With r2SCAN, we obtain for O at an interstitial site in low-density amorphous InGaZnO₄, ρ = 4.75 g cm⁻³ (charge -2, as an oxide ion, with O bonded to Zn at 2.07 Å, In at 2.09 Å, In at 2.19 Å) (remark: a learned potential made the glass) an ω_max of the defect (harmonic, host fixed) of 501 1/cm and a Bader effective charge of that O of -1.28 e.